First-principles data

| crystal | symmetry | case | method | remark | P_min (q = 0), lowest principal value of the elastic dipole tensor Pij (P > 0 for expansion) [eV] | median of the three elastic dipole tensor eigenvalues for the defect with charge 0 (positive when the crystal tends to expand) [eV] | maximum eigenvalue of the elastic dipole tensor Pij for q = 0 (positive = expansive) [eV] |
|---|---|---|---|---|---|---|---|
| beta-Ga2O3 | C2/m | F on O's site next to Li on Ga's site, in its lowest form at each charge | HSE06 | the supercell may bias an open shell's anisotropy; not checked against measurements | -0.5 | 1.7 | 3.4 |